Task: estimate the r2SCAN result for monoclinic HfMnAu₆ (C2/m, no. 12).
Answer: bulk modulus 152 GPa